DFT results

Compound  Symmetry  Case  experiment  Functional  Remark  Result
tetragonal CoNi3(110) surface  P4/mmm, #123  3.5 Å film  -  r2SCAN  -  electronic density of states near the Fermi level (within about 0.2 eV) 1.267 states/eV per atom; degree of spin polarisation around E_F -74.57 %; largest on-site spin moment 2.027 Bohr magnetons
rhombohedral magnesium orthovanadate  R-3m, #166  -  -  r2SCAN  -  length of lattice vector a 5.992 Å; lattice parameter c 13.73 Å
monoclinic Fe2Co3Ga  P2/m, #10  -  -  OFR2  -  electronic density of states near the Fermi level (within about 0.4 eV) 0.423 states/eV per atom; degree of spin polarisation around E_F -8.67 %; largest on-site spin moment 2.843 Bohr magnetons
tetragonal VMoRu  P4/nmm, #129  Fe_{V} defect, 1 in 8  -  r2SCAN  -  electronic density of states near the Fermi level (within about 0.4 eV) 0.720 states/eV per atom; degree of spin polarisation around E_F 6.33 %; net magnetic moment of the simulation cell (spin only) 3.745 Bohr magnetons; largest on-site spin moment 3.024 Bohr magnetons
2H-ScCuO2  P63/mmc  V substituting for Cu, 12.5% V  undoped ScCuO2 (phase not stated): band gap 3.5 eV  PBEsol  doubtful: the moment doesn't fit the electron count, so bands are partly filled on this k-mesh  calculated maximum bandgap in the neighbourhood of the Fermi energy 0.435 eV; calculated E_LUMO − E_HOMO 0.000 eV
tetragonal La3V2N6(101) surface  I4/mmm, #139  7.6 Å film  -  r2SCAN  -  specific surface energy 1.30 J m⁻²
tetragonal Zr5VRu4(101) surface  P4/mmm, #123  12.7 Å film  -  HSE06  -  calculated band gap E_g 0.00 eV
tetragonal La2SbO2(100) surface  I4/mmm, #139  8.0 Å film  -  HSE06  doubtful: it includes the strain energy of another functional's geometry  specific surface energy 0.77 J m⁻²
6R-tantalum diselenide  -  Zr_{Ta} defect (site 1 of 2), 1 in 8  -  r²SCAN+rVV10  -  substitution energy -1.68 eV
trigonal In2TeSe  P-3m1, #164  -  -  HSE06+D3  -  atomic volume 33.2 A^3/atom
orthorhombic Ti4N  Cmmm, #65  neutral V_{Ti} defect (14-fold site), 30-atom cell, Ti-rich  -  MACE-MPA-0 (machine-learned potential)  -  formation energy 2.78 eV
monoclinic In7GaAs7Sb  Cm, #8  -  -  r2SCAN  -  length of lattice vector a 12.20 Å; unit cell dimension b 8.638 Å; lattice parameter c 8.654 Å
tetragonal Ca3Ir4Si4  I-42m, #121  Ag_{Ir} defect, 1 in 12  -  TM  doubtful: it includes the strain energy of another functional's geometry  substitution energy 1.63 eV
orthorhombic W3Mo2Ni(110) surface  Amm2, #38  7.8 Å film  -  HISS  doubtful: it includes the strain energy of another functional's geometry  specific surface energy 3.57 J m⁻²
trigonal Na2CdSTe  P3m1, #156  -  -  WC  doubtful: it includes the strain energy of another functional's geometry  ΔH_f -0.82 eV/atom
titanium aluminum carbide 312 MAX phase  -  Ge_{C} defect, 1 in 16  -  HSE06  -  substitution energy 4.36 eV
monoclinic Ga2TaNbO8  P2, #3  -  -  SG4  doubtful: it includes the strain energy of another functional's geometry  alloy formation enthalpy from the P2/c parent compounds GaTaO4 and GaNbO4 -0.134 meV per atom
Cu3Au-type Pt3In  -  W_{In} defect, 1 in 8  -  SOGGA11  -  electronic density of states near the Fermi level (within about 0.4 eV) 0.571 states/eV per atom
Sn2Sb2Te5  P-3m1  Ge substituting for Sb, 1 in 8  -  LDA  -  calculated maximum bandgap in the neighbourhood of the Fermi energy 0.284 eV; calculated E_LUMO − E_HOMO 0.000 eV
gamma-TiCu  P4/nmm  Fe substituting for Cu, 1 in 16  -  PBEsol  -  electronic density of states near the Fermi level (within about 0.4 eV) 0.690 states/eV per atom; degree of spin polarisation around E_F -3.09 %; net magnetic moment of the simulation cell (spin only) 0.403 Bohr magnetons; largest on-site spin moment 0.482 Bohr magnetons
rhombohedral Pd5Ni  R32, #155  Ag_{Pd} defect (next to 3 Ni and 9 Pd), 1 in 20  -  r2SCAN  -  length of lattice vector a 4.718 Å; lattice parameter c 13.60 Å; average distance from the dopant site to its 12 nearest neighbors 2.759 Å; relative change in volume per atom 0.760 %
Ta3NbSn2O12  P1  -  -  TASK  -  calculated band gap E_g 2.66 eV
Ag4CuIn  P4/mmm  (110) surface, 8.4 Å film  -  r2SCAN  -  specific surface energy 0.92 J m⁻²
rhombohedral LaHCl2  R3m, #160  neutral V_{La} defect, 28-atom cell  -  rVV10  -  net magnetic moment of the simulation cell (spin only) 1 Bohr magnetons